| crystal | system | functional | remark | result |
|---|---|---|---|---|
| interstitial-site F at the 70° asymmetric boundary joining (10 -6 -4 1) and (8 -6 -2 -9) grain surfaces in Ru (hcp) | stability rank 3 (of 79 sites, from the most stable down) by ML interatomic potential, 0.99 solute atoms per nm² of area | LAK + Landauer transport | the same calculation in r2SCAN missed its lab check on pure metals' clean boundaries | excess specific resistance relative to the clean boundary 0.023 fΩ m²; resistance-area product 0.788 fΩ m²; R̄ (incident from (10 -6 -4 1) grain) 52.6 %; R̄ (incident from (8 -6 -2 -9) grain) 58.3 %; Landauer–Büttiker conductance per unit area 0.7038 ×10¹⁵ S/m² |
| W at the Σ3(111)[1-10] coherent twin boundary in fcc Cu | substitutional solute on the Cu site, 6.02 atoms nm⁻² | LAK + Landauer transport | the same calculation in r2SCAN missed its lab check on pure metals' clean boundaries; the solute hardly binds there; the solute's site lies off the boundary plane; may not be converged | excess specific resistance relative to the clean boundary 1.31 fΩ m²; resistance-area product 1.34 fΩ m²; mean electron reflection probability 59.9 %; Landauer–Büttiker conductance per unit area 0.4480 ×10¹⁵ S/m² |